1. (110)-oriented rock-salt MgO/BeO superlattice, 2 and 1 cation planes in turn, stress-free, space group P21/m: r²SCAN+rVV10 (remark: not checked against measurements) average length of the bonds to magnesium 2.082 Å, d_min of Mg bonds 2.034 Å, effective number of nearest neighbors around Mg 5.8, maximum magnesium offset with respect to its site in the ideal structure 0.11 Å, average length of the bonds to beryllium 1.569 Å, d_min of Be bonds 1.557 Å